Compound, Symmetry, Case, Functional, Result
CaPd2Ge2, I4/mmm, (105) surface, r2SCAN, work function 3.70 eV
SrSn2O3 (strontium tin oxide), Pcca, -, HSE06, calculated least direct gap 3.00 eV; calculated band gap with spin-orbit coupling 2.77 eV
PrMnO4 (praseodymium manganese oxide), P21/c, -, r2SCAN, density 5.38 g/cm³; energy above competing phases -49 meV/atom
Ba6Y2Al4O15 (barium yttrium aluminum oxide), P2/c, (1 0 1) slab, r2SCAN, surface energy 1.08 J/m2
SrIr2O6 (strontium iridium oxide), Pnma, -, r2SCAN, formation energy -1.39 eV/atom
Ca-Sn-Bi compound Ca5Sn2Bi, I4/mcm, -, r2SCAN, density 4.22 g/cm³
AgAuCl4, C2/c, "scheme: MBD-FI, parts: layers", HSE06+TS (on r2SCAN+D4's structures), exfoliation energy in HSE06+TS 10.8 meV/Å²
Li3Ba2TaN4, C2/c, (100) surface, r2SCAN, surface energy 0.86 J/m2